## hexagonal close-packed Ni, (11-20) facet, 6.1 Å thin film
LDA results
calculated band gap: 0.00 eV
measured: bulk Ni (Fm-3m): band gap = 0 eV (a metal, no gap)

## MnCo4Ni4 (space group I4/mmm)
r2SCAN results
net magnetic moment: 1.52 μB per atom

## monoclinic Fe-Pt-Ga compound FePt3Ga (space group C2/c, monoclinic), (1 0 0) facet, 6.5 Å thin film
HSE06 results
remark: doubtful
spin polarisation near the Fermi level: 18.46 %

## ilmenite CdSnO3
DD-PBE0 results
calculated widest gap near the Fermi level: 3.315 eV
calculated gap between filled and empty levels: 3.315 eV
measured: band gap = 3.07 eV (ilmenite)

## Mg11MnB4N12 (space group Cm), close pair
revPBE0 results
remark: doubtful: it includes the strain energy of another functional's geometry
interaction energy of the pair (negative for attraction): -0.092 eV

## hexagonal Pd-Cu compound PdCu3 (space group P63/mmc, hexagonal), neutral Cu monovacancy, calculated in a cell of 24 atoms
r2SCAN results
remark: doubtful
density of states within about 0.4 eV of the Fermi level: 0.335 states/eV per atom

## tetragonal Mg-La-Y compound MgLa2Y (space group I-4m2, tetragonal), (1 0 0) facet, 7.4 Å thin film
r2SCAN results
surface energy: 0.81 J/m²

## monoclinic TeSe2 (space group C2, monoclinic), freestanding sheet, 2-layer-thick film
LDA results
electron affinity: 4.11 eV